Compound	Space group	System	Functional	Work function φ [eV]
CoNiCu2	R-3m	(11-20) surface, 7.4 Å film	PBEsol	4.51
Heusler Rh₂NiSn	-	(110) surface plane, d_slab = 8.6 Å	optPBE-vdW	4.82
Hf4CN	Cmmm	(010) surface, 7.5 Å film	PBEsol	3.51
tetragonal Hf₄MoPd	P4/mmm, tetragonal	(110) surface plane, d_slab = 9.4 Å	r2SCAN+SOC	4.28
hexagonal BaLaAu₄	P6/mmm, hexagonal	(112̄0) surface plane, d_slab = 9.5 Å	HISS	3.34
CaZr5N6	-	(010) film, about 15 Å thick ({110} on the underlying cubic axes), with C for the outermost N	r²SCAN	3.72
Co2Pd2Ni5	C2/m	(100) surface, 10.2 Å film	PBEsol	4.56
orthorhombic CaMg₅Ag₂	Immm, orthorhombic	(100) surface plane, d_slab = 5.4 Å	PBEsol	3.51